At the GGA-PBEsol level, β′-AgZn shows a crystal density of 9.472 g/cc, an average nearest-neighbor distance of 2.702 angstrom, an a of 3.120 angstrom and a mean Ag-site bond distance (CN = 8) of 2.702 angstrom. When AgZn (Pm-3m) is measured, a = 3.16 Å (β', CsCl type, 298 K).